| compound | system | method | remark | stable charge state at the VBM of amorphous HfO2 [e] | defect charge state with the Fermi level at the conduction band edge of amorphous HfO2 [e] |
|---|---|---|---|---|---|
| O interstitial near the amorphous HfO2/amorphous Al2O3 interface | 0.3 Å into the amorphous Al2O3 from interface 2, bonded to 2 Al + 1 Hf at charge 0, bonded to 2 Al + 1 Hf at charge -2 | HISS | one site in one model; shallow levels aren't counted; includes a wider rearrangement of the stack; the defect moves or rebonds away from this site | 0.00 | -2 |